Simulation summary

HSE06 on r2SCAN geometries run on amorphous ternary oxide containing indium and zinc in a mole ratio of 2 to 1, Zn atom (bonded to 4 O at 2.01 to 2.08 Å), melt-quench model no. 5, without defects (remark: such values missed their lab check; a learned potential made the glass) finished: quadrupole coupling C_Q of ⁶⁷Zn = 19.6 MHz
DFT (PBEsol) run on β-Si₃N₄(0001) (NH₂: 6.0 nm⁻², NH: 6.0 nm⁻²), band of the C-C stretch of CH2 bonded to C and Ru (mixed with the C-C stretch of CH3 bonded to C; the lower in wavenumber of 2 such; one mode per cell) at the reacting site after the step Ru(dmbd)(CO)3 → Ru(dmbd)(CO)2* + CO (dmbd = 2,3-dimethylbutadiene), 1.5 nm² supercell (remark: the product may have lower forms) finished: mean length of the stretching bonds = 1.446 Å
rev-vdW-DF2 run on the reaction chd* → cyclo[CH2CHCHCHCHCH]* + H* on Rh(111) precovered with 6.0 Cl per nm², 1.01 nm² cell, chd: 1,3-cyclohexadiene (remark: this method missed its lab check on clean surfaces' barriers; the layer rearranges into a higher form than its reference, and a lower one may exist; any barrier to entering the layer is left out) finished: energy of the transition state relative to the gas-phase reactant = -0.97 eV
B3LYP-D4/C-PCM run on scission of the boron–oxygen bond of BF₂-OSi(OH)₃, a cluster model of borosilicate glass, by HF plus H₃PO₄ in water, reactants plus 3 explicit H2O, preformed etchant complex conc. 1 M, associative mechanism (remark: this method missed its lab check; rough, as its top isn't a saddle) finished: Gibbs energy rise at 25 °C (between the two points that set ωB97M-V's barrier) = 93.9 kJ/mol